When ZrRuGa (P-62m, hexagonal) is calculated with DFT-r2SCAN, the average volume per atom is 16.8 Å³ per atom.

We ran DFT-r2SCAN on ScHf2TiP4 (P2/m, monoclinic) and found that its number of electrons in occupied 3d states per Sc atom is 2.0, its occupied Sc 3d band center relative to the Fermi level is -3.47 eV, its number of electrons in occupied 5d states per Hf atom is 3.1, its number of electrons in occupied 3d states per Ti atom is 2.9, its occupied Ti 3d band center relative to the Fermi level is -2.68 eV and its number of electrons in occupied 3p states per P atom is 3.9.

When Fr2B12H12 (Fm-3, cubic) is calculated with DFT-r2SCAN, the average volume per atom is 14.5 Å³ per atom.

We ran DFT-r2SCAN on Ca6PtAg3 (P2_1/m, monoclinic) and found that its density of states at the Fermi level with spin-orbit coupling is 0.56 per eV per atom.

We ran r2SCAN+rVV10 on CuInNpSe3 (Cmcm, orthorhombic) and found that its average volume per atom is 25.2 Å³ per atom.

We ran r2SCAN+rVV10 on Si3Cl8 (F-43c) and found that its minimum Si–Cl interatomic distance is 2.02 Å and its Si–Si nearest-neighbor distance is 2.34 Å.

We ran DFT-r2SCAN on HfNbZn6 (P4/mmm) and found that its ΔEf is -0.21 eV per atom.

We ran r2SCAN+U shifted to the HSE06 gap on Na2Ti3Cl8 (C2/m) and found that its direct absorption onset at α = 1 μm⁻¹ is 2.90 eV, its calculated absorption onset relative to the band gap is 0.30 eV, its direct absorption onset at α = 10 μm⁻¹ is 6.11 eV, its direct absorption coefficient at 589 nm is 0.00 per μm and its ideal solar conversion efficiency of a 0.5 micron thick PV cell without phonon-assisted absorption is 3.8 %.

When TaCoAs (Pnma, orthorhombic) is calculated with DFT-r2SCAN, the N(EF) is 0.40 per eV per atom.

We ran DFT-r2SCAN on CaIrGe (P2_1/c, monoclinic) and found that its worst-axis resistivity scaling figure of merit ρ0 × λ is 52.7 ×10⁻¹⁶ Ω m².

When WNi4Pt4 (I4/mmm, tetragonal) is calculated with DFT-r2SCAN, the Ni–Ni nearest-neighbor distance is 2.58 Å, the Pt–Pt nearest-neighbor distance is 2.66 Å and the minimum W–Pt interatomic distance is 2.66 Å.

We ran DFT-r2SCAN on double perovskite Ba2YSbO6 and found that its ΔEf is -2.95 eV per atom.

We ran DFT-r2SCAN on ordered NaTa0.5Nb0.5N2 (P2/m, monoclinic) and found that its hole eff. mass (a direction) is 0.28 m₀, its b-axis hole mass mh,b is 0.28 m₀ and its effective hole mass along the ab-plane normal is 16 m₀.

We ran DFT-r2SCAN on ZrTi5Al3 (P63/mcm) and found that its largest sphere-integrated spin magnetic moment is 0.61 μ_B and its energy difference E_non-AM − EAM between the most stable non-altermagnetic and altermagnetic orders is -4.7 meV per magnetic atom.

We ran DFT-r2SCAN on V2P (P-62m, hexagonal) and found that its ΔEf is -0.85 eV per atom.

When Y2RhGa2 (C2/m, monoclinic) is calculated with DFT-r2SCAN, the minimum Rh–Ga interatomic distance is 2.46 Å, the Ga–Ga nearest-neighbor distance is 2.60 Å and the minimum Y–Ga interatomic distance is 2.99 Å.

We ran DFT-r2SCAN on ordered Sc2Se2.5S0.5 (C2/m, monoclinic) and found that its B/G is 1.62, its speed of longitudinal sound waves is 4.71 km/s, its shear-wave speed cs is 2.74 km/s, its mean acoustic wave velocity is 3.04 km/s, its TD is 315 K and its glass limit of κ_lat is 0.69 W/(m·K).

We ran DFT-r2SCAN on SrPt3O6 (Cmmm, orthorhombic) and found that its hole effective mass along c is 0.33 m₀, its b-axis hole mass mh,b is 12 m₀ and its hole eff. mass (a direction) is 24 m₀.

When Ce2HfTaN5 (Cmc2_1, orthorhombic) is calculated with DFT-r2SCAN, the magnitude of the spin contribution to the cerium magnetic moment in the presence of SOC is 0.73 μ_B.

When Zr2Ni2In (Cmmm) is calculated with DFT-r2SCAN, the calculated E_gap is 0.00 eV.

When Rb2Rh(IO3)6 (R-3, rhombohedral) is calculated with r2SCAN shifted to the HSE06 gap, the long-wavelength refractive index is 2.08, the optical dielectric constant is 4.33, the n at 589 nm is 2.18, the Δn(λ → ∞) is 0.018, the birefringence (λ = 589 nm) is 0.007 and the direct absorption onset at α = 1 μm⁻¹ is 1.75 eV.

We ran DFT-r2SCAN on Ac2Au3Al4Ge (P-4m2, tetragonal) and found that its N(EF) is 0.36 per eV per atom.

When CeInGa2I6 (R3) is calculated with r2SCAN+U, the ΔE_hull is 85 meV/atom and the D_calc is 4.35 g/cm³.

When Ba6Rh2AsI3 (C2/m, monoclinic) is calculated with r2SCAN+rVV10 shifted to the HSE06 gap, the long-wavelength refractive index is 2.91, the optical dielectric constant is 8.48, the n at 589 nm is 3.27, the Δn(λ → ∞) is 0.128, the birefringence (λ = 589 nm) is 0.472 and the direct absorption onset at α = 1 μm⁻¹ is 1.47 eV.